surface reaction CH3N(C)CHCN(CH)CH3(ads) + O(ads) → CH3N(C)CHCN(C)CH3(ads) + OH(ads) on Co(0001) by optB88-vdW//rev-vdW-DF2 (remark: not checked against measurements) => reaction energy (each species adsorbed separately) 0.00 eV
clean (111) facet of Cu, reaction [C5HF6O2]* + Hf(NMe2)4 → NMe2* + [C5HF6O2]Hf(NMe2)3* (Hf(NMe2)4 = tetrakis(dimethylamido)hafnium) at a full inhibitor layer of hexafluoroacetylacetone (enol) (bound by Hhfac → C5HO2F6* + ½ H2; 2.7 per nm²), A = 1.48 nm² per cell by r²SCAN+rVV10 (remark: not checked against measurements; a surface atom is drawn up, over an unknown barrier) => reaction energy (from the separated reactants to the adsorbed products) 0.15 eV
the reaction BF2* → BF* + F* on Rh(211) by r²SCAN+rVV10//rev-vdW-DF2 (remark: not checked against measurements; the slab's lower magnetic state isn't used) => reaction energy (each species adsorbed separately) -0.18 eV
reaction cod* → cyclo[CCH2CH2CHCHCH2CH2CH]* + H* on Ru(0001), cod: 1,5-cyclooctadiene by RPBE//rev-vdW-DF2 (remark: not checked against measurements) => reaction energy (each species adsorbed separately) -0.34 eV